Computed values

Within rev-vdW-DF2, CH2CHCH2* → CH2CHCH* + H* on the Si-terminated NiSi2(111) surface is found to have a carbon-hydrogen distance in the activated complex (bond being broken) of 1.41 angstrom, a ν_imag of the transition state (magnitude, slab frozen) of 1009 cm-1, a Q_ads^TS (Bader, net) of -1.13 e and a ZPE difference between transition state and initial state of -0.21 eV.